NaLiZnSe2(010) surface in C2/m, 8.1 Å film | HSE12+SOC | electron affinity 2.6 eV
Ga6PAs4Sb in Cm, neutral antisite phosphorus on the arsenic sublattice (P_{As}) (site 2 of 4), 36-atom cell, from the pure elements | PET-OMat-S (machine-learned potential) | formation energy E_f -0.1 eV
In2AlPSb2 in P3m1, neutral Al-on-In antisite (site 4 of 4), 48-atom cell, from the pure elements | HSE (remark: doubtful: it includes the strain energy of another functional's geometry) | formation energy E_f -0.4 eV
chalcopyrite CdSnP2 in I-42d | HSEsol+SOC | theoretical maximum gap around the Fermi energy 1.052 eV | theoretical energy separation between the highest filled and lowest empty states 1.052 eV [measured: band gap 1.17 eV (chalcopyrite, direct, lowest interband transition A)]
HfNb2Sb(001) surface in Cmcm, 7.1 Å film | r2SCAN+SOC | E_vac − EF 3.9 eV
Sn3P2Se6 in P-3 | MS2 (remark: doubtful: the gap is so narrow that the bands may be crossed or inverted) | theoretical E_gap 0.1 eV
MoNi5(100) surface in Cmmm, 7.1 Å film | PET-OMat-S (machine-learned potential) | surface formation energy 2.5 J/m^2
permingeatite (Cu3SbSe4), antimony-site vanadium, 1 in 4 | PET-OMAD-S (machine-learned potential) | substitutional energy -1.0 eV